We ran VASP (HSE06 on PBE+U geometries) on a 1000 nm layer of Ga$_{17}$In$_{19}$N$_{36}$ (doping concentration 1E18/cm³) with mercury impurities and found that its E$_t$ − E$_v$ is 0.7387 eV, its log₁₀ τ$_{SRH}$ is -8.77 s and its OCV is 1.17 V. We ran VASP (PBE+U) on the Ge–Ge pair in GaN and found that its E$_t$ − E$_v$ is 1.105 eV, its deep-level transient spectroscopy (DLTS) peak temperature is 693 K, its emitted photon energy hν is 1.89 eV and its radiative electron-capture coefficient C$_n$ is 1.74 10⁻¹³ cm³/s.